OH-terminated amorphous InGaZnO4 (6.9 OH nm⁻²), band of the Zr-O stretch of O bonded to two Zn and Zr (mixed with the symmetric Zn-O stretch of O bonded to two Zn and Zr; one mode per cell) at the reacting site after the step O-ZrCl3* + H2O → O-ZrCl2(OH)* + HCl (earlier: ZrCl4 binds at O-H and loses Cl as HCl), lateral cell size 1.2 nm² | rev-vdW-DF2 (remark: such values missed their lab check in r2SCAN+rVV10; one small patch, and a learned potential made the glass; other bonds also changed, which the equation doesn't show; the product may have lower forms) | harmonic wavenumber 679 cm⁻¹